Task: estimate the PBEsol + harmonic transition-state theory on rescaled r2SCAN geometries and vibrations result for P migration by the interstitial mechanism in RhSi in Pnma (at rest P takes a site of Si and pushes that atom out, in the fastest direction, along [010]) (remark: not checked against measurements; the lowest interstitial has a host atom off its site, which may take a high barrier to reach; in the undisturbed crystal it would dissolve less, bind to vacancies more strongly and perhaps move faster; one saddle of the network is mostly a move of host atoms, with an assumed prefactor; one hop wasn't confirmed by a DFT saddle, so a barrier may be higher; most of the impurity would be trapped at vacancies, so a measured diffusivity would be lower; reaching this path from the most stable site may cost more).
Answer: log10 of the diffusivity in m²/s (100 °C) -18.5, log10 of the diffusivity in m²/s (400 °C) -13.6, log10 of the diffusivity in m²/s (800 °C) -11.3, activation energy of diffusion (Arrhenius slope at 400 °C) 0.80 eV and log10 of the diffusion prefactor D0 in m²/s (400 °C) -7.6

Q: What does rev-vdW-DF2 give for CH2N adsorbed on Ru/Si-terminated CsCl-type RuSi(110) precovered with 14.4 Si per nm² (0.97 nm² cell)?
A: The net Bader charge on the adsorbate is -2.01 e, the work function change on adsorption is -0.14 eV and the highest harmonic wavenumber of the adsorbate is 2965 cm-1.